DFT results

DFT (LDA) gives CaSiF6 (R-3) an electron effective mass of 0.55 m0.
hybrid DFT (HSE06) gives MnBa2S3 (Pnma) (fixed Ba2ZnS3 cell) an electron effective mass of 0.58 m0.
DFT (LDA) predicts that CH3N3O2S (P-1) (+1% uniaxial strain along [001]) has an electron effective mass of 6.11 m0.
r²SCAN+rVV10 predicts that InB2N3 (P63/m) has an electron effective mass of 0.31 m0.
SCAN+rVV10 gives Na3Sr3Sb2Bi (P-62m) an electron effective mass of 0.13 m0.
DFT (r2SCAN) gives CdLi2Te2 (P21/m) an electron effective mass of 0.34 m0.
In the lab, TiBaO3 (P4mm) shows an electron mass of 6.5 m_e. DFT (LDA) predicts that TiBaO3 (P21/m) (remark: doubtful) has an electron effective mass of 1.22 m0.
rev-vdW-DF2 predicts that Zr3S2Se4 (P3m1) (remark: doubtful: the gap is so narrow that the bands may be inverted) has an electron effective mass of 0.47 m0.
DFT (LDA) predicts that SrO2 (I4/mmm) has an electron effective mass of 0.56 m0.
r²SCAN+D3(BJ) gives C5H5FIN (P21/m) (pressurized to 1.5 GPa) (remark: doubtful) an electron effective mass of 1.49 m0.
r²SCAN+D3(BJ) predicts that C2H4P4 (Cc) has an electron effective mass of 1.45 m0.
DFT (LDA) predicts that C6H10INO2 (P-1) (pressurized to 2 GPa) has an electron effective mass of 2.77 m0.
In the lab, Nb2O5 (phase not stated) shows an electron mass of 3 m_e (density-of-states). optB86b-vdW predicts that N-Nb2O5 (C2/m) has an electron effective mass of 0.65 m0.
revTPSS gives Ca2SiSe4 (P21/m) an electron effective mass of 0.59 m0.
DFT-PBEsol predicts that Cs3NaPd2H4 (Amm2) has an electron effective mass of 0.29 m0.
vdW-DF-C09 gives KNiO6I (P312) an electron effective mass of 2.66 m0.
HSE06+D3(BJ) predicts that C4Cl3CoO4Ge (R3) (at 2 GPa) has an electron effective mass of 1.79 m0.
DFT-PBEsol predicts that Cd6S5Se (R3m) has an electron effective mass of 0.10 m0.
DFT (r2SCAN) gives Nb2SrO6 (Pbcn) (remark: doubtful) an electron effective mass of 4.40 m0.
DFT-PBEsol gives V2WO8 (Cmm2) (+1% biaxial strain in the (001) plane) an electron effective mass of 0.76 m0.
hybrid DFT (HSE06) gives SrPb5Te6 (C2/m) an electron effective mass of 0.17 m0.
hybrid DFT (HSE06) predicts that tetragonal CaTiO3 (I4/mcm) (+2.4% uniaxial strain along [100], other dimensions held) (remark: doubtful) has an electron effective mass of 0.80 m0.
DFT (LDA) gives HfSeI2 (R3m) (remark: doubtful: it relaxed to a cell whose proportions differ from the given one's by over 8%) an electron effective mass of 1.04 m0.
DFT-PBEsol gives CdPb3S2Se2 (R3m) (ε_biax = -2.25% in the (11-20) plane) (remark: doubtful) an electron effective mass of 0.20 m0.